Within ωB97X-D3(BJ), the reactant complex of the gas-phase ligand exchange Hf(N(CH3)2)3Cp + AlCl3 → Hf(N(CH3)2)3Cl + AlCpCl2 (spin-zero state) is found to have a Hf-C distance (bond that the reaction breaks) of 2.49 Å, a Hf-C Mayer bond order (bond that the reaction breaks) of 1.86, a Al-Cl distance (bond that the reaction breaks) of 2.18 Å, a Al-Cl Mayer bond order (bond that the reaction breaks) of 0.86, a Hf-Cl distance (bond that the reaction forms) of 2.83 Å and a Hf-Cl Mayer bond order (bond that the reaction forms) of 0.37.
the gas-phase reaction Hf(MeCp)2(CH3)2 + cyclo[NHSiH2NHSiH2] → Hf(NHSiH2NHSiH2(cyclo[C(CH3)CHCHCHCH]))(MeCp)(CH3)2 (second reactant: a molecular model of a silazane ring of two Si; surface modeled: silicon nitride) was studied in ωB97X-D3(BJ) (remark: the new group bends back onto the metal, which a surface may not allow), where its Hf-C distance (broken bond, in the product) equals 5.37 Å, its Hf-C Mayer bond order (broken bond, in the product) equals 0.00, its Hf-N distance (new bond in the product) equals 2.10 Å, its Hf-N Mayer bond order (new bond in the product) equals 0.94, its Si-C distance (new bond in the product) equals 1.91 Å and its Si-C Mayer bond order (new bond in the product) equals 0.86.
Within ωB97X-D3(BJ), the reactant complex of the gas-phase reaction Hf(MeCp)2(CH3)2 + SiF(OH)(OSiH3)2 → Hf(OSiF(OSiH3)2)(MeCp)2(CH3) + CH4 (singlet; second reactant: a molecular model of a silanol beside a fluoride; surface modeled: silica) is found to have a Hf-C distance (bond that the reaction breaks) of 2.28 Å, a Hf-C Mayer bond order (bond that the reaction breaks) of 0.98, a H-O distance (bond that the reaction breaks) of 0.97 Å, a H-O Mayer bond order (bond that the reaction breaks) of 0.86, a Hf-O distance (bond that the reaction forms) of 3.96 Å and a Hf-O Mayer bond order (bond that the reaction forms) of 0.02.